DFT-HSE06 predicts that interstitial O near the Al₂O₃/As-terminated In₀.₅Ga₀.₅As(001) interface (3.1 Å into the In0.5Ga0.5As from interface 1, the upper As-terminated (001) face of In0.5Ga0.5As against Al2O3, bonded to 1 As + 1 Ga at charge 0, bonded to 1 Al + 1 Ga at charge -2) (remark: one site in one model; one charge is only metastable; not converged with the cell's size; its depth differs with its charge; this method missed its lab check; includes rebonding) has a mass-weighted displacement ΔQ between the charge states (0/-1) of 23.5 amu^½ Å.